Computed values

Compound & Space group & Case & Theory & Remark & Pair binding energy (negative = bound) [eV] \\
\hline
monoclinic Sr6Y3CdAg5 & C2/m, #12 & far pair & r2SCAN+D3(BJ)-ATM & doubtful: it includes the strain energy of another functional's geometry & -0.015 \\
monoclinic In6SnP4As2Sb & C2, #5 & close pair & r2SCAN & doubtful: the reference from which the result counts may be unsound & -0.098 \\
triclinic Cs2Fe2TeI7 & P1, #1 & far pair & r2SCAN & not the ground state; doubtful: it includes the strain energy of another functional's geometry & 0.171 \\
Ni7PdPt8 & C2/m & far pair & HSE06 & doubtful: it includes the strain energy of another functional's geometry & -0.751 \\
orthorhombic Mg4Ag4Zn7Ga & Immm, #71 & middle pair & r2SCAN & doubtful & 0.012 \\
Ti2Ir13Rh & P42/mcm & middle pair & PET-MAD-S 1.6 (machine-learned potential) & - & 0.005 \\
Pt14BiSi20 & Pm & middle pair & r2SCAN & doubtful: the cells may differ in a second way, such as a distortion that only some of them made, so their differences needn't come from the stated change & -0.083 \\
triclinic Ta9Re2Si16 & P1, #1 & close pair & HSE06 & doubtful: it includes the strain energy of another functional's geometry & -1.524 \\
trigonal Fr5RbH2Cl4 & P3m1, #156 & far pair & r2SCANh & doubtful: it includes the strain energy of another functional's geometry & 0.029 \\
monoclinic Mg6W3O14N & Cm, #8 & middle pair & HSE06 & doubtful: two programs disagree under PBEsol & -1.137 \\
Ta6SbAs8P3 & Cm & middle pair & r2SCAN+SOC & doubtful: it includes the strain energy of another functional's geometry & -0.123 \\
tetragonal Hf13Re2Te10 & I4, #79 & far pair & LDA & doubtful: it includes the strain energy of another functional's geometry & 1.245 \\